wurtzite GaN (P63mc), complex formed by lithium in an interstitial position and substitutional lithium on the gallium site, energetically preferred configuration in each charge state; DFT-HSE06 (remark: not checked against measurements); defect level E(0/-1) − E_v, hydrostatic strain with ΔV/V₀ = -1.5%: 0.570 eV; defect level E(0/-1) − E_v, hydrostatic strain with ΔV/V₀ = +1.5%: 0.636 eV; thermodynamic transition level ε(0/-1) relative to the valence band maximum under -2% biaxial strain in the (001) plane: 0.445 eV; thermodynamic transition level ε(0/-1) relative to the valence band maximum under +2% biaxial strain in the (001) plane: 0.604 eV; thermodynamic transition level (0/-1) relative to the valence band maximum, uniaxial stress along [100] giving -1% strain, energetically preferred orientation: 0.539 eV; thermodynamic transition level (0/-1) relative to the valence band maximum, uniaxial stress along [100] giving +1% strain, energetically preferred orientation: 0.591 eV
4H-SiC (P63mc), Mg on Si's site next to interstitial F, in its lowest form at each charge; DFT-HSE06 (remark: not checked against measurements); defect level E(0/-1) − E_v, hydrostatic strain with ΔV/V₀ = -1.5%: 1.172 eV; defect level E(0/-1) − E_v, hydrostatic strain with ΔV/V₀ = +1.5%: 1.142 eV; thermodynamic transition level ε(0/-1) relative to the valence band maximum under +2% biaxial strain in the (001) plane: 1.074 eV; thermodynamic transition level (0/-1) relative to the valence band maximum, uniaxial stress along [100] giving -1% strain, energetically preferred orientation: 1.102 eV; thermodynamic transition level (0/-1) relative to the valence band maximum, uniaxial stress along [100] giving +1% strain, energetically preferred orientation: 1.140 eV
c-Si, complex formed by hydrogen in an interstitial position and a silver substitutional, energetically preferred configuration in each charge state; DFT-HSE06 (remark: the spin is unsure); defect level E(0/-1) − E_v, hydrostatic strain with ΔV/V₀ = -1.5%: 0.708 eV; thermodynamic transition level (0/-1) relative to the valence band maximum, uniaxial stress along [110] giving -1% strain, energetically preferred orientation: 0.627 eV; thermodynamic transition level (0/-1) relative to the valence band maximum, uniaxial stress along [110] giving +1% strain, energetically preferred orientation: 0.714 eV
low quartz (SiO2), complex formed by a native oxygen interstitial and substitutional germanium on the silicon site, energetically preferred configuration in each charge state; DFT-HSE06 (remark: the supercell may bias an open shell's anisotropy; not checked against measurements); defect level E(0/-1) − E_v, hydrostatic strain with ΔV/V₀ = -1.5%: 3.867 eV; defect level E(0/-1) − E_v, hydrostatic strain with ΔV/V₀ = +1.5%: 3.882 eV; thermodynamic transition level ε(0/-1) relative to the valence band maximum under -2% biaxial strain in the (001) plane: 3.890 eV; thermodynamic transition level (0/-1) relative to the valence band maximum, uniaxial stress along [100] giving -1% strain, energetically preferred orientation: 3.873 eV; thermodynamic transition level (0/-1) relative to the valence band maximum, uniaxial stress along [100] giving +1% strain, energetically preferred orientation: 3.854 eV
Si2N2O (Cmc21), vanadium (V, which isn't a vacancy) on Si's site, in its lowest form at each charge; DFT-HSE06 (remark: the supercell may bias an open shell's anisotropy; not checked against measurements); defect level E(0/-1) − E_v, hydrostatic strain with ΔV/V₀ = -1.5%: 3.350 eV; defect level E(0/-1) − E_v, hydrostatic strain with ΔV/V₀ = +1.5%: 3.203 eV; thermodynamic transition level ε(0/-1) relative to the valence band maximum under -2% biaxial strain in the (001) plane: 3.474 eV; thermodynamic transition level ε(0/-1) relative to the valence band maximum under +2% biaxial strain in the (001) plane: 3.108 eV; CTL (0/-1) referenced to the valence band edge at -1% strain, uniaxial loading along [100]: 3.319 eV; CTL (0/-1) referenced to the valence band edge at +1% strain, uniaxial loading along [100]: 3.226 eV
zinc-blende GaAs, complex formed by substitutional copper on the gallium site and an arsenic antisite on the gallium site, energetically preferred configuration in each charge state; DFT-HSE06; defect level E(+1/0) − E_v, hydrostatic strain with ΔV/V₀ = -1.5%: 0.050 eV; defect level E(+1/0) − E_v, hydrostatic strain with ΔV/V₀ = +1.5%: 0.059 eV; charge transition level ε(+1/0) relative to the VBM at -2% biaxial strain in the (001) plane, most favorable defect orientation: 0.038 eV; thermodynamic transition level (+1/0) relative to the valence band maximum, uniaxial stress along [110] giving -1% strain, energetically preferred orientation: 0.045 eV; thermodynamic transition level (+1/0) relative to the valence band maximum, uniaxial stress along [110] giving +1% strain, energetically preferred orientation: 0.039 eV
monoclinic ZrO2 (P21/c), complex formed by substitutional chlorine on the oxygen site and substitutional carbon on the oxygen site, energetically preferred configuration in each charge state; DFT-HSE06 (remark: the supercell may bias an open shell's anisotropy; unreliable, as a carrier is only weakly bound; not checked against measurements); defect level E(-1/-2) − E_v, hydrostatic strain with ΔV/V₀ = -1.5%: 5.054 eV; defect level E(-1/-2) − E_v, hydrostatic strain with ΔV/V₀ = +1.5%: 5.310 eV; thermodynamic transition level ε(-1/-2) relative to the valence band maximum under +2% biaxial strain in the (001) plane: 4.855 eV; CTL (-1/-2) referenced to the valence band edge at -1% strain, uniaxial loading along [100]: 5.139 eV; CTL (-1/-2) referenced to the valence band edge at +1% strain, uniaxial loading along [100]: 5.263 eV
rutile SnO2 (P42/mnm), complex formed by substitutional zinc on the tin site and substitutional niobium on the tin site, energetically preferred configuration in each charge state; DFT-HSE06 (remark: the supercell may bias an open shell's anisotropy; not checked against measurements); defect level E(0/-1) − E_v, hydrostatic strain with ΔV/V₀ = -1.5%: 0.880 eV; defect level E(0/-1) − E_v, hydrostatic strain with ΔV/V₀ = +1.5%: 0.897 eV; thermodynamic transition level ε(0/-1) relative to the valence band maximum under -2% biaxial strain in the (001) plane: 0.864 eV; thermodynamic transition level ε(0/-1) relative to the valence band maximum under +2% biaxial strain in the (001) plane: 0.919 eV; thermodynamic transition level (0/-1) relative to the valence band maximum, uniaxial stress along [100] giving -1% strain, energetically preferred orientation: 0.889 eV; thermodynamic transition level (0/-1) relative to the valence band maximum, uniaxial stress along [100] giving +1% strain, energetically preferred orientation: 0.894 eV
corundum (Al2O3), complex formed by substitutional lanthanum on the aluminum site and substitutional gallium on the aluminum site, energetically preferred configuration in each charge state; DFT-HSE06 (remark: its two charges lie on unlike sites or axes; not checked against measurements); defect level E(0/-2) − E_v, hydrostatic strain with ΔV/V₀ = -1.5%: 7.471 eV; defect level E(0/-2) − E_v, hydrostatic strain with ΔV/V₀ = +1.5%: 7.199 eV; thermodynamic transition level ε(0/-2) relative to the valence band maximum under +2% biaxial strain in the (001) plane: 6.775 eV; thermodynamic transition level (0/-2) relative to the valence band maximum, uniaxial stress along [100] giving -1% strain, energetically preferred orientation: 7.354 eV; thermodynamic transition level (0/-2) relative to the valence band maximum, uniaxial stress along [100] giving +1% strain, energetically preferred orientation: 7.209 eV